- cubic Sr₂ZrAlO₆ in Fm-3m, no. 225, point defect Va_{O}⁰, 30 atoms per supercell, pure elements as reference: MACE-MPA-0 (machine-learned potential) defect formation enthalpy ΔHf 0.0 eV
- Ba2SrSnO in P4/mmm: AM05 (remark: doubtful: the cell and its end members may not have kept one structure) ΔH_mix relative to Ba₃SnO (Pm-3m) and Sr₃SnO (Pm-3m) 19.05 meV/atom
- tetragonal Ni₅SiS₂ in I4/mmm, no. 139: rev-vdW-DF2 average volume per atom 13 Å³ per atom
- orthorhombic Ba₂PbF₆(001) slab in Immm, no. 71, 12.8 Å thick layer: vdW-DF (remark: doubtful: it includes the strain energy of another functional's geometry) surface energy per unit area 0.6 J/m2
- trigonal TaPt₂S₃Se₃ in P3m1, no. 156, point defect Va_{Pt}⁰ (site 2 of 2), 36 atoms per supercell: rVV10 average DOS within approximately ±0.4 eV of the Fermi level 0.360 states/eV per atom
- trigonal Sc₅Sb₃S in P-31m, no. 162, point defect P_{S}, site fraction 1/6: r2SCAN+SOC (remark: doubtful: it includes the strain energy of another functional's geometry) energy of substitution 1.2 eV
- BaZnCl4 in Pbcn, (001) surface, 6.8 Å film: HSE06 ionisation energy 8.8 eV
- theta-TaN in P-6m2, (11-20) surface, 4.4 Å film: PBEsol calculated Eg 0.0 eV [observed: bulk TaN (ε, hexagonal B35): band gap = 0 eV (a metal, no gap)]